Ti3TaIn2C2 (space group P3m1)
functional: r2SCAN
volume per atom: 15.1 Å^3/atom

Sc₂ZrZn, (110)-oriented film, film thickness ~9 Å, plane indexed on the ordered lattice
functional: PBEsol
electron work function: 3.55 eV

Zr₂TiIr₂In₃ (space group Amm2)
functional: MS-B86bl
calculated energy gap: 0.00 eV

NbAu (space group P4/mmm)
functional: PET-OMat-S (machine-learned potential)
single-crystal elastic constant C44: 106.5 GPa
Hill-averaged Poisson ratio: 0.324
longitudinal sound velocity v_l (polycrystalline): 4.441 km/s
polycrystalline transverse sound velocity: 2.268 km/s
Debye temperature Θ_D from the average sound velocity: 290.1 K